DFT results

SmBO3 [P-1] was studied in r²SCAN, where its rms atomic displacement of samarium per Cartesian direction at 298 K equals 0.068 Å, its rms atomic displacement of boron per Cartesian direction at 298 K equals 0.075 Å and its rms atomic displacement of oxygen per Cartesian direction at 298 K equals 0.091 Å.
Ba1 Ge1 Ni1 [No. 62] was studied in r²SCAN, where its rms atomic displacement of barium per Cartesian direction at 298 K equals 0.119 Å, its rms atomic displacement of nickel per Cartesian direction at 298 K equals 0.102 Å and its rms atomic displacement of germanium per Cartesian direction at 298 K equals 0.108 Å.
Within r2SCAN+rVV10, Ag1 Ge1 In1 Se4 [No. 82] is found to have an rms atomic displacement of silver per Cartesian direction at 298 K of 0.173 Å, an rms atomic displacement of indium per Cartesian direction at 298 K of 0.127 Å, an rms atomic displacement of germanium per Cartesian direction at 298 K of 0.119 Å and an rms atomic displacement of selenium per Cartesian direction at 298 K of 0.131 Å.
Within r²SCAN, LiNbO3-type PbZnO3 is found to have an rms atomic displacement of lead per Cartesian direction at 298 K of 0.066 Å, an rms atomic displacement of zinc per Cartesian direction at 298 K of 0.085 Å and an rms atomic displacement of oxygen per Cartesian direction at 298 K of 0.083 Å.
Ca2ScMoO6 [P21/c] was studied in r2SCAN+U, where its rms atomic displacement of calcium per Cartesian direction at 298 K equals 0.084 Å, its rms atomic displacement of scandium per Cartesian direction at 298 K equals 0.063 Å, its rms atomic displacement of molybdenum per Cartesian direction at 298 K equals 0.055 Å and its rms atomic displacement of oxygen per Cartesian direction at 298 K equals 0.082 Å.
ReO2 (rhenium dioxide) [No. 60] was studied in r²SCAN, where its rms atomic displacement of rhenium per Cartesian direction at 298 K equals 0.039 Å and its rms atomic displacement of oxygen per Cartesian direction at 298 K equals 0.060 Å.
Within r²SCAN, ZnAl2S4 [Fd-3m] is found to have an rms atomic displacement of zinc per Cartesian direction at 298 K of 0.089 Å, an rms atomic displacement of aluminum per Cartesian direction at 298 K of 0.083 Å and an rms atomic displacement of sulfur per Cartesian direction at 298 K of 0.076 Å.
Within r²SCAN, AgP2 [P21/c] is found to have an rms atomic displacement of silver per Cartesian direction at 298 K of 0.128 Å and an rms atomic displacement of phosphorus per Cartesian direction at 298 K of 0.088 Å.
Within r2SCAN+U, NaVSi2O6 [C2/c] is found to have an rms atomic displacement of sodium per Cartesian direction at 298 K of 0.108 Å, an rms atomic displacement of vanadium per Cartesian direction at 298 K of 0.060 Å, an rms atomic displacement of silicon per Cartesian direction at 298 K of 0.060 Å and an rms atomic displacement of oxygen per Cartesian direction at 298 K of 0.078 Å.
L12 Cu3Al was studied in r²SCAN, where its rms atomic displacement of copper per Cartesian direction at 298 K equals 0.083 Å and its rms atomic displacement of aluminum per Cartesian direction at 298 K equals 0.080 Å.
Hg3Te2Cl2 [I213] was studied in r2SCAN+rVV10, where its rms atomic displacement of mercury per Cartesian direction at 298 K equals 0.238 Å, its rms atomic displacement of tellurium per Cartesian direction at 298 K equals 0.157 Å and its rms atomic displacement of chlorine per Cartesian direction at 298 K equals 0.177 Å.
Within r²SCAN, Ge1 P4 Sn1 Zn2 [No. 82] is found to have an rms atomic displacement of zinc per Cartesian direction at 298 K of 0.097 Å, an rms atomic displacement of tin per Cartesian direction at 298 K of 0.084 Å, an rms atomic displacement of germanium per Cartesian direction at 298 K of 0.081 Å and an rms atomic displacement of phosphorus per Cartesian direction at 298 K of 0.083 Å.
CaRuO4 [Pbcn] was studied in r²SCAN, where its rms atomic displacement of calcium per Cartesian direction at 298 K equals 0.103 Å, its rms atomic displacement of ruthenium per Cartesian direction at 298 K equals 0.087 Å and its rms atomic displacement of oxygen per Cartesian direction at 298 K equals 0.111 Å.
Within r²SCAN, Cu1 S2 Sc1 [No. 62] is found to have an rms atomic displacement of copper per Cartesian direction at 298 K of 0.120 Å, an rms atomic displacement of scandium per Cartesian direction at 298 K of 0.088 Å and an rms atomic displacement of sulfur per Cartesian direction at 298 K of 0.086 Å.
Cl4 K3 N1 O3 Zn1 [No. 62] was studied in r²SCAN, where its rms atomic displacement of potassium per Cartesian direction at 298 K equals 0.177 Å, its rms atomic displacement of zinc per Cartesian direction at 298 K equals 0.154 Å, its rms atomic displacement of nitrogen per Cartesian direction at 298 K equals 0.149 Å, its rms atomic displacement of chlorine per Cartesian direction at 298 K equals 0.189 Å and its rms atomic displacement of oxygen per Cartesian direction at 298 K equals 0.180 Å.
Within r²SCAN, chalcopyrite AgAlSe2 [I-42d] is found to have an rms atomic displacement of silver per Cartesian direction at 298 K of 0.179 Å, an rms atomic displacement of aluminum per Cartesian direction at 298 K of 0.110 Å and an rms atomic displacement of selenium per Cartesian direction at 298 K of 0.121 Å.
Within r²SCAN, PdPtS2 [Pmna] is found to have an rms atomic displacement of palladium per Cartesian direction at 298 K of 0.084 Å, an rms atomic displacement of platinum per Cartesian direction at 298 K of 0.077 Å and an rms atomic displacement of sulfur per Cartesian direction at 298 K of 0.078 Å.
Within r²SCAN, Ag1 Ca1 Se3 Y1 [No. 11] is found to have an rms atomic displacement of silver per Cartesian direction at 298 K of 0.136 Å, an rms atomic displacement of calcium per Cartesian direction at 298 K of 0.125 Å, an rms atomic displacement of yttrium per Cartesian direction at 298 K of 0.094 Å and an rms atomic displacement of selenium per Cartesian direction at 298 K of 0.102 Å.
CuMo2SbO8 [C2/c] was studied in r²SCAN, where its rms atomic displacement of copper per Cartesian direction at 298 K equals 0.104 Å, its rms atomic displacement of molybdenum per Cartesian direction at 298 K equals 0.069 Å, its rms atomic displacement of antimony per Cartesian direction at 298 K equals 0.083 Å and its rms atomic displacement of oxygen per Cartesian direction at 298 K equals 0.093 Å.
La2NiPtO6 [P21/c] was studied in r2SCAN+U, where its rms atomic displacement of lanthanum per Cartesian direction at 298 K equals 0.074 Å, its rms atomic displacement of nickel per Cartesian direction at 298 K equals 0.067 Å, its rms atomic displacement of platinum per Cartesian direction at 298 K equals 0.054 Å and its rms atomic displacement of oxygen per Cartesian direction at 298 K equals 0.085 Å.
Ag1 Cu1 In2 Se4 [No. 82] was studied in r2SCAN+rVV10, where its rms atomic displacement of silver per Cartesian direction at 298 K equals 0.177 Å, its rms atomic displacement of copper per Cartesian direction at 298 K equals 0.153 Å, its rms atomic displacement of indium per Cartesian direction at 298 K equals 0.122 Å and its rms atomic displacement of selenium per Cartesian direction at 298 K equals 0.122 Å.
Within r²SCAN, Ba2SrIn2O6 [I4/mmm] is found to have an rms atomic displacement of barium per Cartesian direction at 298 K of 0.091 Å, an rms atomic displacement of strontium per Cartesian direction at 298 K of 0.079 Å, an rms atomic displacement of indium per Cartesian direction at 298 K of 0.069 Å and an rms atomic displacement of oxygen per Cartesian direction at 298 K of 0.114 Å.
Within r2SCAN+rVV10, Cl4 Np1 O1 [No. 87] is found to have an rms atomic displacement of neptunium per Cartesian direction at 298 K of 0.118 Å, an rms atomic displacement of oxygen per Cartesian direction at 298 K of 0.158 Å and an rms atomic displacement of chlorine per Cartesian direction at 298 K of 0.175 Å.
Cu2 Hg1 S1 Se3 Sn1 [No. 8] was studied in r²SCAN, where its rms atomic displacement of copper per Cartesian direction at 298 K equals 0.143 Å, its rms atomic displacement of mercury per Cartesian direction at 298 K equals 0.156 Å, its rms atomic displacement of tin per Cartesian direction at 298 K equals 0.106 Å, its rms atomic displacement of selenium per Cartesian direction at 298 K equals 0.112 Å and its rms atomic displacement of sulfur per Cartesian direction at 298 K equals 0.112 Å.
B-type aluminum metaphosphate was studied in r²SCAN, where its rms atomic displacement of aluminum per Cartesian direction at 298 K equals 0.071 Å, its rms atomic displacement of phosphorus per Cartesian direction at 298 K equals 0.073 Å and its rms atomic displacement of oxygen per Cartesian direction at 298 K equals 0.099 Å.
Within r2SCAN+U, NaFe3(SO4)2(OH)6 [C2] is found to have an rms atomic displacement of sodium per Cartesian direction at 298 K of 0.305 Å, an rms atomic displacement of iron per Cartesian direction at 298 K of 0.083 Å, an rms atomic displacement of hydrogen per Cartesian direction at 298 K of 0.158 Å, an rms atomic displacement of sulfur per Cartesian direction at 298 K of 0.083 Å and an rms atomic displacement of oxygen per Cartesian direction at 298 K of 0.105 Å.
Within r2SCAN+rVV10, Ba1 Ca1 Se4 Sr2 [No. 10] is found to have an rms atomic displacement of barium per Cartesian direction at 298 K of 0.093 Å, an rms atomic displacement of strontium per Cartesian direction at 298 K of 0.098 Å, an rms atomic displacement of calcium per Cartesian direction at 298 K of 0.109 Å and an rms atomic displacement of selenium per Cartesian direction at 298 K of 0.099 Å.
Ca4LuO(BO3)3 (lutetium calcium oxyborate) [No. 8] was studied in r²SCAN, where its rms atomic displacement of calcium per Cartesian direction at 298 K equals 0.093 Å, its rms atomic displacement of lutetium per Cartesian direction at 298 K equals 0.075 Å, its rms atomic displacement of boron per Cartesian direction at 298 K equals 0.081 Å and its rms atomic displacement of oxygen per Cartesian direction at 298 K equals 0.104 Å.
Ca3 N2 O1 Zn1 [No. 123] was studied in r²SCAN, where its rms atomic displacement of calcium per Cartesian direction at 298 K equals 0.077 Å, its rms atomic displacement of zinc per Cartesian direction at 298 K equals 0.084 Å, its rms atomic displacement of oxygen per Cartesian direction at 298 K equals 0.087 Å and its rms atomic displacement of nitrogen per Cartesian direction at 298 K equals 0.082 Å.
Within r²SCAN, LaPd2Ge2 [I4/mmm] is found to have an rms atomic displacement of lanthanum per Cartesian direction at 298 K of 0.084 Å, an rms atomic displacement of palladium per Cartesian direction at 298 K of 0.113 Å and an rms atomic displacement of germanium per Cartesian direction at 298 K of 0.097 Å.
ilmenite-type NiMnO3 [R-3] was studied in r2SCAN+U, where its rms atomic displacement of nickel per Cartesian direction at 298 K equals 0.061 Å, its rms atomic displacement of manganese per Cartesian direction at 298 K equals 0.051 Å and its rms atomic displacement of oxygen per Cartesian direction at 298 K equals 0.064 Å.
Within r²SCAN, Y2O2(CO3) [Cmcm] is found to have an rms atomic displacement of yttrium per Cartesian direction at 298 K of 0.068 Å, an rms atomic displacement of carbon per Cartesian direction at 298 K of 0.078 Å and an rms atomic displacement of oxygen per Cartesian direction at 298 K of 0.091 Å.